[the study of adsorption in HSE06 (starting from r²SCAN's structures)] Ba3Lu4O9 (space group R32), (01-12) slab: DFT-HSE06 adsorption energy of atomic fluorine = -0.05 eV
[r²SCAN, against HSE06's band edges] Al2SiTe (space group I-42d), nitrogen at an interstitial site: donor CTL below the CB minimum = 0.82 eV, acceptor level above the VBM = 1.06 eV, deepest defect transition level, from the nearer of the VBM and CBM = 0.77 eV
[r²SCANh] Ag16Ga7Al8SbS32 (space group I-4): mean atomic volume = 21.7 A^3/atom
[r2SCAN meta-GGA] LiAg3 (space group I4/mmm): formation energy = -0.12 eV/atom